Computed values

1. Ca<sub>8</sub>Pd<sub>5</sub>Pt (space group I-4, tetragonal): r²SCAN mean Bader basin volume (Ca) 14.7 Å³, mean Bader basin volume (Pd) 37.0 Å³, mean Bader basin volume (Pt) 38.8 Å³
2. HfZr<sub>2</sub>Ni<sub>2</sub>Pd<sub>2</sub>Sb<sub>4</sub> (space group Pm, monoclinic): r²SCAN mean Bader basin volume (Hf) 15.1 Å³, mean Bader basin volume (Zr) 15.0 Å³, mean Bader basin volume (Ni) 14.1 Å³, mean Bader basin volume (Pd) 20.6 Å³, mean Bader basin volume (Sb) 26.2 Å³
3. ZnGa<sub>2</sub>Te<sub>2</sub>Se<sub>2</sub> (space group C2, monoclinic): r2SCAN+rVV10 mean Bader basin volume (Zn) 16.0 Å³, mean Bader basin volume (Ga) 16.2 Å³, mean Bader basin volume (Te) 38.0 Å³, mean Bader basin volume (Se) 32.3 Å³
4. UMnAl<sub>2</sub> (space group Cmcm, orthorhombic): r²SCAN mean Bader basin volume (U) 22.1 Å³, mean Bader basin volume (Mn) 19.6 Å³, mean Bader basin volume (Al) 13.5 Å³
5. Sc<sub>4</sub>Cr<sub>2</sub>Si<sub>3</sub>C<sub>3</sub> (space group C2/c, monoclinic): r²SCAN mean Bader basin volume (Sc) 10.1 Å³, mean Bader basin volume (Cr) 9.9 Å³, mean Bader basin volume (Si) 21.9 Å³, mean Bader basin volume (C) 13.8 Å³
6. Sr<sub>4</sub>NiZn<sub>3</sub> (space group Pmm2, orthorhombic): r²SCAN mean Bader basin volume (Sr) 24.5 Å³, mean Bader basin volume (Ni) 33.9 Å³, mean Bader basin volume (Zn) 35.8 Å³
7. Cs<sub>2</sub>NaMn(CN)<sub>6</sub> (space group P2<sub>1</sub>/c, monoclinic): r²SCAN mean Bader basin volume (Cs) 40.0 Å³, mean Bader basin volume (Na) 8.6 Å³, mean Bader basin volume (Mn) 7.9 Å³, mean Bader basin volume (C) 11.7 Å³, mean Bader basin volume (N) 23.8 Å³
8. CH5N3 (space group P212121): r2SCAN+rVV10 mean Bader basin volume (C) 7.6 Å³, mean Bader basin volume (H) 2.6 Å³, mean Bader basin volume (N) 17.5 Å³